{"formula": "Mo4Te7Se", "sg": "Cm", "case": "ε_biax = -3.6% in the (100) plane", "xc": "r2SCAN+rVV10", "longest Te–X distance (X = first-shell neighbor) [angstrom]": 2.709, "strain along the (100) plane normal [%]": 1.970}
{"formula": "MnFe4Co2Ni", "sg": "I4/mmm", "xc": "r2SCAN meta-GGA", "net magnetization [μB/atom]": 2.37}
{"formula": "Hf2FeIr3", "sg": "Cmmm", "xc": "r2SCAN meta-GGA", "calculated density [g/cm^3]": 17.28, "average nearest-neighbour interatomic distance [angstrom]": 2.720, "lattice parameter a [angstrom]": 4.137, "unit-cell edge length b [angstrom]": 12.61, "length of lattice vector c [angstrom]": 3.646, "⟨d⟩ from the Hf site to its 12 NNs [angstrom]": 2.852}
{"formula": "Fe2Pt4SeS3", "sg": "Cm", "xc": "PET-OMat-S (machine-learned potential)", "remark": "without LO-TO splitting", "highest Γ-point phonon frequency [cm⁻¹]": 386}
{"formula": "AlGaS3", "sg": "R3m", "xc": "r2SCAN+rVV10", "cell volume per atom [Å³ per atom]": 18.6}
{"formula": "Hf2MoCo6Al3", "sg": "P4/mmm", "xc": "MACE-MPA-0 (machine-learned potential)", "remark": "doubtful: it relaxed to a cell whose proportions differ from the given one's by over 8%", "isotropic shear modulus μ (Hill approximation) [GPa]": 74.42, "E_Hill [GPa]": 197.3, "C11 [GPa]": 271.7, "C12 [GPa]": 116.5, "C13 [GPa]": 166.4, "C33 [GPa]": 261.3}
{"formula": "WRu4Co3", "sg": "Cmm2", "case": "at a pressure of 1.5 GPa", "xc": "CHGNet 0.3.0 (machine-learned potential)", "cell volume per atom [Å³ per atom]": 13.0}
{"formula": "Ge2Te5", "sg": "C2/m", "case": "under +1.8% shear between [100] and [010]", "xc": "r2SCAN meta-GGA", "total energy per atom referenced to zero strain [meV atom⁻¹]": 0.452, "shear stress component [GPa]": 0.240}
{"formula": "C4H10N2O4", "sg": "P2_12_12_1", "case": "at a pressure of 4 GPa", "xc": "PET-MAD-S 1.6+D3(BJ) (machine-learned potential)", "remark": "without LO-TO splitting", "highest Γ-point phonon frequency [cm⁻¹]": 3588}
{"formula": "Sn5STe4", "sg": "R-3m", "case": "-1% biaxial strain in the (10-10) plane", "xc": "r2SCAN meta-GGA", "strain along the (10-10) plane normal [%]": 0.863}
{"formula": "Mg2STe", "sg": "Fdd2", "xc": "LAK", "theoretical band-gap energy [eV]": 3.43}
{"formula": "Li6AsBi", "sg": "P-6m2", "xc": "BEEF-vdW", "effective mass of electrons [m0]": 0.29}
{"formula": "Ti4ZrSe10", "sg": "P-3m1", "case": "under +0.75% shear between [1-100] and [11-20]", "xc": "TM", "density of electronic states g(E) within roughly 0.4 eV on either side of the Fermi level [states/eV per atom]": 0.328}
{"formula": "Li4CdN2", "sg": "C2/m", "case": "ε_biax = +2.4% in the (0001) plane", "xc": "r2SCAN meta-GGA", "hole conductivity effective mass (directional harmonic mean) [m0]": 1.209, "median of the optical transition energies [eV]": 4.096, "total energy per atom referenced to zero strain [meV atom⁻¹]": 4.839, "average in-plane stress (tensile positive) [GPa]": 3.429}
{"formula": "SnReS4", "sg": "Pmma", "xc": "GGA-PBEsol", "remark": "doubtful: the cells may differ in a second way, such as a distortion that only some of them made, so their differences needn't come from the stated change", "density of electronic states g(E) within roughly 0.4 eV on either side of the Fermi level [states/eV per atom]": 0.374}
{"formula": "Li3SbO4", "sg": "I4/mmm", "xc": "RPA@r2SCAN", "ΔE_f [eV/atom]": -1.99}